Computed values

crystal & symmetry & method & result \\
\hline
VCo$_5$Ga$_4$ & P4/mmm, no. 123 & r2SCAN & 3d-projected electron count per V site in the occupied bands 3.9; barycentre of the filled part of the V 3d band referenced to the Fermi energy -2.41 eV; 3d-projected electron count per Co site in the occupied bands 7.9; barycentre of the filled part of the Co 3d band referenced to the Fermi energy -2.06 eV; 4s-projected electron count per Ga site in the occupied bands 1.1; barycentre of the filled part of the Ga 4s band referenced to the Fermi energy -7.71 eV \\
RhPt7Bi2Sb2 & I4/mmm & r2SCAN & 6p-projected electron count per Bi site in the occupied bands 3.0; barycentre of the filled part of the Bi 6p band referenced to the Fermi energy -3.57 eV; 5s-projected electron count per Sb site in the occupied bands 1.7; barycentre of the filled part of the Sb 5s band referenced to the Fermi energy -10.04 eV; 5p-projected electron count per Sb site in the occupied bands 3.1; barycentre of the filled part of the Sb 5p band referenced to the Fermi energy -4.18 eV \\
BaSiO3 & R-3m & r2SCAN & 5p-projected electron count per Ba site in the occupied bands 5.9; mean energy of the filled barium 5p states measured from the valence band edge -10.49 eV; 3p-projected electron count per Si site in the occupied bands 0.9; mean energy of the filled silicon 3p states measured from the valence band edge -5.01 eV; 2p-projected electron count per O site in the occupied bands 5.2; mean energy of the filled oxygen 2p states measured from the valence band edge -2.77 eV \\
La$_2$Rh$_2$Sb & Immm, no. 71 & r2SCAN & 5s-projected electron count per Sb site in the occupied bands 1.5; barycentre of the filled part of the Sb 5s band referenced to the Fermi energy -9.81 eV; 5p-projected electron count per Sb site in the occupied bands 3.4; barycentre of the filled part of the Sb 5p band referenced to the Fermi energy -3.16 eV \\
Rb8Pt3O8 & C2/m & r2SCAN+rVV10 & 4p-projected electron count per Rb site in the occupied bands 6.0; mean energy of the filled rubidium 4p states measured from the valence band edge -11.20 eV; 5d-projected electron count per Pt site in the occupied bands 8.1; mean energy of the filled platinum 5d states measured from the valence band edge -3.66 eV; 2p-projected electron count per O site in the occupied bands 5.0; mean energy of the filled oxygen 2p states measured from the valence band edge -3.36 eV \\
NaTiSnCl$_6$ & C2/c, no. 15 & r2SCAN+U+rVV10 & 3d-projected electron count per Ti site in the occupied bands 2.4; mean energy of the filled titanium 3d states measured from the valence band edge -2.51 eV; 5s-projected electron count per Sn site in the occupied bands 1.9; mean energy of the filled tin 5s states measured from the valence band edge -5.00 eV; 5p-projected electron count per Sn site in the occupied bands 1.2; 3p-projected electron count per Cl site in the occupied bands 5.5 \\
ScPdCuSi$_2$ & I-4m2, no. 119 & r2SCAN & 3d-projected electron count per Sc site in the occupied bands 1.9; barycentre of the filled part of the Sc 3d band referenced to the Fermi energy -2.05 eV; 4d-projected electron count per Pd site in the occupied bands 9.3; barycentre of the filled part of the Pd 4d band referenced to the Fermi energy -4.26 eV; 3d-projected electron count per Cu site in the occupied bands 9.7; barycentre of the filled part of the Cu 3d band referenced to the Fermi energy -3.64 eV \\
Ru$_2$Si & C2/m, no. 12 & r2SCAN & 4d-projected electron count per Ru site in the occupied bands 7.3; barycentre of the filled part of the Ru 4d band referenced to the Fermi energy -3.25 eV; 3p-projected electron count per Si site in the occupied bands 2.6; barycentre of the filled part of the Si 3p band referenced to the Fermi energy -5.14 eV \\